DFT results

Crystal & Symmetry & Functional & Result \\
\hline
CaAlH$_5$ & P2$_1$/c & r²SCAN & electron DOS effective mass 0.79 mₑ; effective density of states in the conduction band at 300 K 1.8e+19 cm⁻³; CB1–CB2 separation 0.63 eV; hole effective mass m$_h$* 0.86 mₑ; hole DOS effective mass 0.91 mₑ; effective valence band density of states (300 K) 2.2e+19 cm⁻³ \\
CsMo$_2$O$_2$(PO$_4$)(P$_2$O$_7$) & P2/c & r²SCAN+U & electron DOS effective mass 15 mₑ; effective density of states in the conduction band at 300 K 1.5e+21 cm⁻³; ΔE to next CB (same spin) 0.00 eV; hole effective mass m$_h$* 21 mₑ; hole DOS effective mass 12 mₑ; effective valence band density of states (300 K) 1.1e+21 cm⁻³ \\
CsAl$_3$(Se$_2$O$_5$)$_3$(SeO$_3$)$_2$ & P-62c & r²SCAN & electron DOS effective mass 5.3 mₑ; effective density of states in the conduction band at 300 K 3.1e+20 cm⁻³; CB1–CB2 separation 0.00 eV; hole effective mass m$_h$* 6.3 mₑ; hole DOS effective mass 4.3 mₑ; effective valence band density of states (300 K) 2.2e+20 cm⁻³ \\
NaTlV2Cl8 & R-3 & r²SCAN+U+rVV10 & electron DOS effective mass 9.7 mₑ; effective density of states in the conduction band at 300 K 7.6e+20 cm⁻³; ΔE to next CB (same spin) 0.00 eV; spin splitting between the conduction band edges 0.87 eV; hole effective mass m$_h$* 13 mₑ; hole DOS effective mass 11 mₑ \\
Rb3LiPa2S6 & C2/m & r²SCAN+rVV10 & electron DOS effective mass 4.6 mₑ; effective density of states in the conduction band at 300 K 2.5e+20 cm⁻³; ΔE to next CB (same spin) 0.03 eV; hole DOS effective mass 29 mₑ; effective valence band density of states (300 K) 3.9e+21 cm⁻³; energy offset ΔE to the next same-spin valence band 2.37 eV \\
C$_6$H$_4$S$_4$ & P2$_1$/c & r²SCAN+rVV10 & electron DOS effective mass 2.7 mₑ; effective density of states in the conduction band at 300 K 1.1e+20 cm⁻³; CB1–CB2 separation 0.03 eV; hole effective mass m$_h$* 2.4 mₑ; hole DOS effective mass 2.3 mₑ; effective valence band density of states (300 K) 9e+19 cm⁻³ \\
Rb$_2$CeBr$_8$ & C2/m & r²SCAN+rVV10 & electron DOS effective mass 31 mₑ; effective density of states in the conduction band at 300 K 4.3e+21 cm⁻³; CB1–CB2 separation 0.14 eV; hole effective mass m$_h$* 2.0 mₑ; in-plane hole mass 8.8 mₑ; hole DOS effective mass 3.5 mₑ \\
Ba$_3$H$_5$Br & Cmcm & r²SCAN & electron DOS effective mass 0.99 mₑ; effective density of states in the conduction band at 300 K 2.5e+19 cm⁻³; CB1–CB2 separation 0.19 eV; hole effective mass m$_h$* 1.1 mₑ; hole DOS effective mass 1.3 mₑ; effective valence band density of states (300 K) 3.9e+19 cm⁻³ \\
TmYAg2Te4 & Cmm2 & r²SCAN+rVV10 & electron DOS effective mass 1.0 mₑ; effective density of states in the conduction band at 300 K 2.5e+19 cm⁻³; CB1–CB2 separation 0.09 eV; hole effective mass m$_h$* 0.43 mₑ; hole DOS effective mass 0.42 mₑ; effective valence band density of states (300 K) 6.9e+18 cm⁻³ \\
KAuH & C2/m & r²SCAN & electron DOS effective mass 0.68 mₑ; effective density of states in the conduction band at 300 K 1.4e+19 cm⁻³; CB1–CB2 separation 1.85 eV; hole effective mass m$_h$* 0.90 mₑ; hole DOS effective mass 1.8 mₑ; effective valence band density of states (300 K) 5.8e+19 cm⁻³ \\
NaLiTl2F8 & P2/m & r²SCAN & electron DOS effective mass 0.50 mₑ; effective density of states in the conduction band at 300 K 8.9e+18 cm⁻³; CB1–CB2 separation 1.98 eV; hole effective mass m$_h$* 3.5 mₑ; hole DOS effective mass 6.6 mₑ; effective valence band density of states (300 K) 4.2e+20 cm⁻³ \\
Mn2GeI6 & P-31m & r²SCAN+U+rVV10 & electron DOS effective mass 3.1 mₑ; effective density of states in the conduction band at 300 K 1.4e+20 cm⁻³; ΔE to next CB (same spin) 0.00 eV; hole effective mass m$_h$* 1.6 mₑ; hole DOS effective mass 2.4 mₑ; effective valence band density of states (300 K) 9.4e+19 cm⁻³ \\
Cs$_3$Rb$_2$NpO$_6$ & C2/m & r²SCAN & electron DOS effective mass 35 mₑ; effective density of states in the conduction band at 300 K 5.2e+21 cm⁻³; CB1–CB2 separation 0.89 eV; hole effective mass m$_h$* 2.7 mₑ; hole DOS effective mass 5.7 mₑ; effective valence band density of states (300 K) 3.4e+20 cm⁻³ \\
UK5S5 & C2/m & r²SCAN+rVV10 & electron DOS effective mass 11 mₑ; effective density of states in the conduction band at 300 K 8.9e+20 cm⁻³; ΔE to next CB (same spin) 0.10 eV; hole DOS effective mass 24 mₑ; effective valence band density of states (300 K) 2.9e+21 cm⁻³; energy offset ΔE to the next same-spin valence band 0.35 eV \\
Mg$_2$ZnSe$_2$S & Cmc2$_1$ & r²SCAN & electron DOS effective mass 0.22 mₑ; effective density of states in the conduction band at 300 K 2.5e+18 cm⁻³; CB1–CB2 separation 0.96 eV; hole effective mass m$_h$* 1.1 mₑ; hole DOS effective mass 1.5 mₑ; effective valence band density of states (300 K) 4.4e+19 cm⁻³ \\
K$_3$NaO(NO$_2$)$_2$ & Immm & r²SCAN & electron DOS effective mass 7.4 mₑ; effective density of states in the conduction band at 300 K 5.1e+20 cm⁻³; CB1–CB2 separation 0.01 eV; hole effective mass m$_h$* 2.7 mₑ; hole DOS effective mass 10 mₑ; effective valence band density of states (300 K) 8.1e+20 cm⁻³ \\
Hg3SnTe2Cl6 & C2/m & r²SCAN+rVV10 & electron DOS effective mass 0.36 mₑ; effective density of states in the conduction band at 300 K 5.5e+18 cm⁻³; CB1–CB2 separation 0.80 eV; hole effective mass m$_h$* 2.2 mₑ; hole DOS effective mass 5.7 mₑ; effective valence band density of states (300 K) 3.4e+20 cm⁻³ \\
Sc$_2$AlCrS$_6$ & R3 & r²SCAN & electron DOS effective mass 4.2 mₑ; effective density of states in the conduction band at 300 K 2.1e+20 cm⁻³; ΔE to next CB (same spin) 0.19 eV; spin splitting between the conduction band edges 0.39 eV; hole effective mass m$_h$* 0.87 mₑ; hole DOS effective mass 0.69 mₑ \\
EuBeH$_4$ & Pnma & r²SCAN & electron DOS effective mass 1.3 mₑ; effective density of states in the conduction band at 300 K 3.9e+19 cm⁻³; ΔE to next CB (same spin) 0.00 eV; spin splitting between the conduction band edges 0.28 eV; hole effective mass m$_h$* 17 mₑ; hole DOS effective mass 17 mₑ \\
Rb$_2$Mg$_5$P$_4$ & Cmcm & r²SCAN & electron DOS effective mass 0.24 mₑ; effective density of states in the conduction band at 300 K 3e+18 cm⁻³; CB1–CB2 separation 0.29 eV; hole effective mass m$_h$* 0.86 mₑ; hole DOS effective mass 3.2 mₑ; effective valence band density of states (300 K) 1.5e+20 cm⁻³ \\
RaZnPH & P3m1 & r²SCAN & electron DOS effective mass 0.36 mₑ; effective density of states in the conduction band at 300 K 5.5e+18 cm⁻³; CB1–CB2 separation 2.27 eV; hole effective mass m$_h$* 0.84 mₑ; hole DOS effective mass 1.9 mₑ; effective valence band density of states (300 K) 6.6e+19 cm⁻³ \\
TlMn$_2$InBr$_8$ & C2/m & r²SCAN+U+rVV10 & electron DOS effective mass 3.6 mₑ; effective density of states in the conduction band at 300 K 1.7e+20 cm⁻³; ΔE to next CB (same spin) 0.23 eV; hole effective mass m$_h$* 4.0 mₑ; hole DOS effective mass 7.5 mₑ; effective valence band density of states (300 K) 5.1e+20 cm⁻³ \\
K$_3$ZnH$_5$ & I4/mcm & r²SCAN & electron DOS effective mass 1.9 mₑ; effective density of states in the conduction band at 300 K 6.7e+19 cm⁻³; CB1–CB2 separation 0.00 eV; hole effective mass m$_h$* 2.5 mₑ; hole DOS effective mass 2.3 mₑ; effective valence band density of states (300 K) 8.6e+19 cm⁻³ \\
Ba$_2$AlOsO$_6$ & Fm-3m & r²SCAN & electron DOS effective mass 1.8 mₑ; effective density of states in the conduction band at 300 K 6.1e+19 cm⁻³; ΔE to next CB (same spin) 0.51 eV; hole effective mass m$_h$* 2.0 mₑ; hole DOS effective mass 3.1 mₑ; effective valence band density of states (300 K) 1.3e+20 cm⁻³ \\
Rb3NbPo4 & I-43m & r²SCAN+rVV10 & electron DOS effective mass 1.4 mₑ; effective density of states in the conduction band at 300 K 4.4e+19 cm⁻³; CB1–CB2 separation 0.00 eV; hole effective mass m$_h$* 0.82 mₑ; hole DOS effective mass 1.7 mₑ; effective valence band density of states (300 K) 5.5e+19 cm⁻³ \\
RbBe2(BO3)F2 & R-3c & r²SCAN & electron DOS effective mass 0.55 mₑ; effective density of states in the conduction band at 300 K 1e+19 cm⁻³; CB1–CB2 separation 0.92 eV; hole effective mass m$_h$* 3.4 mₑ; hole DOS effective mass 6.5 mₑ; effective valence band density of states (300 K) 4.1e+20 cm⁻³ \\
TlNiInF$_6$ & P312 & r²SCAN+U & electron DOS effective mass 0.40 mₑ; effective density of states in the conduction band at 300 K 6.4e+18 cm⁻³; ΔE to next CB (same spin) 0.63 eV; spin splitting between the conduction band edges 0.06 eV; hole effective mass m$_h$* 1.8 mₑ; hole DOS effective mass 1.7 mₑ \\
CsVI$_3$ & P6$_3$/mmc & r²SCAN+U+rVV10 & electron DOS effective mass 3.3 mₑ; effective density of states in the conduction band at 300 K 1.5e+20 cm⁻³; ΔE to next CB (same spin) 0.00 eV; hole effective mass m$_h$* 4.6 mₑ; hole DOS effective mass 6.8 mₑ; effective valence band density of states (300 K) 4.4e+20 cm⁻³ \\
Ba$_2$CdZnO$_2$Se$_2$ & P3m1 & r²SCAN & electron DOS effective mass 0.25 mₑ; effective density of states in the conduction band at 300 K 3.2e+18 cm⁻³; CB1–CB2 separation 0.39 eV; hole effective mass m$_h$* 1.1 mₑ; hole DOS effective mass 2.2 mₑ; effective valence band density of states (300 K) 8.2e+19 cm⁻³ \\
spinel Dy$_2$CdS$_4$ & - & r²SCAN+rVV10 & electron DOS effective mass 0.26 mₑ; effective density of states in the conduction band at 300 K 3.3e+18 cm⁻³; CB1–CB2 separation 1.11 eV; hole effective mass m$_h$* 1.0 mₑ; hole DOS effective mass 2.6 mₑ; effective valence band density of states (300 K) 1e+20 cm⁻³ \\
C$_{22}$H$_{34}$Cu$_2$I$_2$O$_4$S$_4$ & C2/m & r²SCAN+rVV10 & electron DOS effective mass 8.0 mₑ; effective density of states in the conduction band at 300 K 5.6e+20 cm⁻³; CB1–CB2 separation 0.40 eV; hole effective mass m$_h$* 33 mₑ; hole DOS effective mass 12 mₑ; effective valence band density of states (300 K) 1e+21 cm⁻³ \\
Cs2InTiCl6 & Immm & r²SCAN+U+rVV10 & electron DOS effective mass 7.4 mₑ; effective density of states in the conduction band at 300 K 5.1e+20 cm⁻³; ΔE to next CB (same spin) 0.04 eV; hole effective mass m$_h$* 1.7 mₑ; hole DOS effective mass 2.1 mₑ; effective valence band density of states (300 K) 7.8e+19 cm⁻³ \\